DFT results

1. CaNiAsO<sub>5</sub>H in #19: r2SCAN+U and HSE06 stiffness coefficient c<sub>11</sub> 180 GPa, stiffness coefficient c<sub>12</sub> 61.2 GPa, stiffness coefficient c<sub>13</sub> 67.5 GPa, stiffness coefficient c<sub>22</sub> 153 GPa, stiffness coefficient c<sub>23</sub> 62.3 GPa, stiffness coefficient c<sub>33</sub> 218 GPa
2. Ru<sub>3</sub>Sr<sub>6</sub>O<sub>14</sub> in #143: PBEsol+U stiffness coefficient c<sub>11</sub> 95.7 GPa, stiffness coefficient c<sub>12</sub> 32.7 GPa, stiffness coefficient c<sub>13</sub> 44.3 GPa, stiffness coefficient c<sub>33</sub> 52.1 GPa, stiffness coefficient c<sub>44</sub> 38.6 GPa, stiffness coefficient c<sub>14</sub> 3.3 GPa
3. Co<sub>5</sub>V<sub>4</sub>As<sub>5</sub> in #82: r²SCAN stiffness coefficient c<sub>11</sub> 282 GPa, stiffness coefficient c<sub>12</sub> 118 GPa, stiffness coefficient c<sub>13</sub> 127 GPa, stiffness coefficient c<sub>33</sub> 282 GPa, stiffness coefficient c<sub>44</sub> 96.4 GPa, stiffness coefficient c<sub>66</sub> 85.7 GPa
4. CuHg2AlS4 in I-4: r²SCAN stiffness coefficient c<sub>16</sub> -0.7 GPa
5. Ca3(SeO4)(TeO3)2 in P21: r²SCAN stiffness coefficient c<sub>46</sub> -4.3 GPa
6. AlIn<sub>4</sub>AgSe<sub>8</sub> in #111: r2SCAN+rVV10 and r2SCAN stiffness coefficient c<sub>11</sub> 50.9 GPa, stiffness coefficient c<sub>12</sub> 31.7 GPa, stiffness coefficient c<sub>13</sub> 25.7 GPa, stiffness coefficient c<sub>33</sub> 40.8 GPa, stiffness coefficient c<sub>44</sub> 18.7 GPa, stiffness coefficient c<sub>66</sub> 26.7 GPa
7. 3C-SiC: r²SCAN stiffness coefficient c<sub>11</sub> 414 GPa, stiffness coefficient c<sub>12</sub> 135 GPa, stiffness coefficient c<sub>44</sub> 261 GPa; vs measured: C11 390 GPa (cubic), C12 142 GPa (β, single crystal, 298 K), C44 256 GPa (β, single crystal, 298 K)
8. FeBi<sub>2</sub>CaO<sub>6</sub> in #146: r2SCAN+U and HSE06 stiffness coefficient c<sub>15</sub> 1.3 GPa
9. MgLi<sub>2</sub>Si in #215: r²SCAN stiffness coefficient c<sub>11</sub> 79.7 GPa, stiffness coefficient c<sub>12</sub> 30.7 GPa, stiffness coefficient c<sub>44</sub> 61.6 GPa
10. Ag<sub>2</sub>BaF<sub>8</sub> in #82: r²SCAN stiffness coefficient c<sub>16</sub> -3.0 GPa
11. TiAg<sub>2</sub>SrS<sub>4</sub> in #23: r²SCAN stiffness coefficient c<sub>11</sub> 85.5 GPa, stiffness coefficient c<sub>12</sub> 40.7 GPa, stiffness coefficient c<sub>13</sub> 37.9 GPa, stiffness coefficient c<sub>22</sub> 56.8 GPa, stiffness coefficient c<sub>23</sub> 33.7 GPa, stiffness coefficient c<sub>33</sub> 61.7 GPa
12. AgFeSe<sub>2</sub>O<sub>6</sub> in #33: r2SCAN+U and HSE06 stiffness coefficient c<sub>11</sub> 80.2 GPa, stiffness coefficient c<sub>12</sub> 44.7 GPa, stiffness coefficient c<sub>13</sub> 45.7 GPa, stiffness coefficient c<sub>22</sub> 129 GPa, stiffness coefficient c<sub>23</sub> 31.4 GPa, stiffness coefficient c<sub>33</sub> 63.3 GPa